Simulation summary

r2SCAN+rVV10 run on monoclinic Cd₃(TeO₃)₂Cl₂ (space group C2/m, #12) finished: electron effective mass m* = 0.79 mₑ
r2SCAN+rVV10 run on tetragonal Sr₄BiNTe (space group I4mm, #107) finished: electron effective mass m* = 0.34 mₑ
r2SCAN run on Cu2CdSiTe2S2 (space group C2) finished: electron effective mass m* = 0.17 mₑ
r2SCAN run on monoclinic Sr₄Sn₄O₁₁ (space group Pm, #6) finished: electron effective mass m* = 0.36 mₑ
r2SCAN run on Ga4As3P (space group P-43m) finished: electron effective mass m* = 0.08 mₑ [measured: GaP0.25As0.75 (alloy, F-43m): electron mass 0.15 m_e (5.7e+18 carriers per cm³, 300 K, n-type, reflectivity and Faraday rotation)]
r2SCAN run on Cs2RbF3 (space group Immm) finished: electron effective mass m* = 0.44 mₑ
r2SCAN+rVV10 run on Cd2ZnSe3 (space group Imm2) finished: electron effective mass m* = 0.11 mₑ
r2SCAN+rVV10 run on Cs4Rb3KBr8 (space group R-3m) finished: electron effective mass m* = 0.39 mₑ
r2SCAN+rVV10 run on C12H18Cl4N2OZn (space group P-1) finished: electron effective mass m* = 10.00 mₑ
r2SCAN+rVV10 run on orthorhombic ordered Rb₀.₅Li₀.₅PmSe₂ (space group Cmcm, #63) finished: electron effective mass m* = 0.53 mₑ
r2SCAN+rVV10 run on monoclinic Rb₂Hg₃Sn₂S₈ (space group P2₁/c, #14) finished: electron effective mass m* = 0.43 mₑ
r2SCAN+U+rVV10 run on trigonal RbNiInBr₆ (space group P312, #149) finished: electron effective mass m* = 19.00 mₑ
r2SCAN run on CsKTeO3 (space group P-3m1) finished: electron effective mass m* = 1.60 mₑ
r2SCAN+rVV10 run on SrSnS2 (space group Cm) finished: electron effective mass m* = 0.20 mₑ
r2SCAN+rVV10 run on trigonal Ba₂SrS₃ (space group P3̄m1, #164) finished: electron effective mass m* = 0.44 mₑ
r2SCAN+rVV10 run on Rb2Pt3USe6 (space group Fmmm) finished: electron effective mass m* = 2.00 mₑ